[rev-vdW-DF2] AlH(Me-amd)/Co(0001), Me-amd: N,N'-dimethylacetamidinate: shortest bond from adsorbate Al to surface Co = 2.32 Å, shortest bond from adsorbate H to surface Co = 1.57 Å, longest Al-N bond length within the adsorbate = 1.93 Å, longest C-N bond length within the adsorbate = 1.45 Å, Al-C bond length within the adsorbate = 2.34 Å, C-C bond length within the adsorbate = 1.49 Å
[r2SCAN] amorphous InGaZnO_x (In/Ga/Zn molar ratio 1/1/2), Ga atom (bonded to 4 O; 2.23 Å from the defect) at an O vacancy (charge +2; the missing O was bonded to 2 Ga and 1 Zn; nearest metals Zn at 1.9 Å, Ga at 2.2 Å, Zn at 2.5 Å, Zn at 2.6 Å and Ga at 2.9 Å) (remark: such values missed their lab check; a learned potential made the glass; includes a lasting rearrangement of the glass): quadrupole coupling C_Q of ⁷¹Ga = 29.8 MHz, field-gradient asymmetry η = 0.33
[r²SCAN+rVV10] Pca2_1 ZrO2 (011) slab in vacuum (6 cation layers), polar axis c, with 1 × (OH⁻ added on the positive face and H⁺ added on the negative face) per 38 Å² cell (remark: not checked against measurements): change from the bulk in the spacing between cation layers 1 and 2 (counted from the polarization's positive face) = -22.7 %, change from the bulk in the spacing between cation layers 2 and 3 (counted from the polarization's positive face) = 11.6 %, change from the bulk in the spacing between cation layers 3 and 4 (counted from the polarization's positive face) = -4.1 %, change from the bulk in the spacing between cation layers 4 and 5 (counted from the polarization's positive face) = 6.1 %, change from the bulk in the spacing between cation layers 5 and 6 (counted from the polarization's positive face) = -10.4 %
[optB88-vdW//rev-vdW-DF2] *SiI4 → *SiI3 + *I on NiSi2(111) (Si-terminated) (remark: the same calculation in rev-vdW-DF2 missed its lab check; an adsorbate has partly split): activation barrier from the adsorbed reactant = 0.04 eV
[RPBE] Mn at the Σ7 [0001] symmetric tilt grain boundary with (21-30) boundary plane in hcp Ru, 1.64 solute atoms per nm² (remark: the same calculation in r2SCAN missed its lab check): segregation energy from its most stable site in bulk Ru (negative if bound) (most stable site) = -0.43 eV
[r²SCAN + dilute-defect thermodynamics] cubic Al2La intermetallic in Fd-3m, cubic, Va_La defect (remark: this method missed its lab check on diffusion in compounds): effective (Arrhenius) formation energy at 300 °C (stoichiometric crystal) = 1.37 eV, effective (Arrhenius) formation energy at 300 °C (0.2 at.% excess Al) = 0.22 eV, effective (Arrhenius) formation energy at 300 °C (0.2 at.% excess La) = 2.77 eV
[r²SCAN molecular dynamics] initially bare monoclinic HfO2(-111), then modified (added HCl: 3.1 per nm²), recoil ejection of Cl from the surface, kick along the outward normal to the Cl atom, which has 1 Cl-Hf bond to the surface and is outermost, 1.31 nm² cell at 0 K (remark: not checked against measurements): outward kinetic energy left to the Cl once it has escaped (estimated after a recoil of 6.347 eV) = 0.39 eV, outward kinetic energy left to the Cl once it has escaped (estimated after a recoil of 8.183 eV) = 2.21 eV
[HSE06] Ta on Zr's site beside an adatom of H in free-standing monolayer 1T-ZrS2 (remark: not checked against measurements): binding energy (positive if they attract) (between neutral defects) = 0.39 eV
[r²SCAN-D4//ωB97X-D3(BJ)] dissociative attachment process e + AlBr3(C2H4) → Br⁻ + AlBr2(C2H4) in the gas phase (remark: not checked against measurements): thermochemical threshold energy at 0 K = 0.21 eV
[DD-PBE0] interstitial O in amorphous In-Ga-Zn oxide (In:Ga:Zn = 3:2:1), Fermi level at the conduction band minimum, against ½O2 (remark: a learned potential made the glass; not checked against measurements, and a related check on crystals missed): standard deviation over sites of the formation energy (charge 0) = 0.23 eV, standard deviation over sites of the formation energy (charge -2) = 0.19 eV
[transition-state theory on ωB97M-V//r²SCAN+rVV10] amorphous Al2O3 with 7.2×10¹⁴ OH/cm², reaction C5HF6O2* + H2 → Hhfac + H* at a full inhibitor layer of hexafluoroacetylacetone (enol) (bound by Hhfac + OH* → C5HO2F6* + H2O; 2.7 per nm²), 1.11 nm² cell, gas at 10 Pa (remark: r2SCAN+rVV10 missed its lab check on layers' densities and losses; one patch of a glass that a learned potential made; the slab has a lower form): log10 of the reverse rate constant in s⁻¹ (250 °C) = 12.1, log10 of the reaction probability per collision (250 °C) = -21.0
[r²SCAN on r²SCAN+rVV10 geometries] a-SiO2, reaction Si-O + HF → Si-F + H-O of one molecule with one Si-O bond, at one 1.63 Å bond picked as typical, with the attacked Si bonded to 4 O, and the leaving O to 2 Si at an angle of 128° to the bond (remark: the same calculation in r2SCAN+rVV10 missed its lab check on reaction energies; a learned potential made the glass): reaction energy (from the free gas and the empty glass, negative if favourable) = 0.36 eV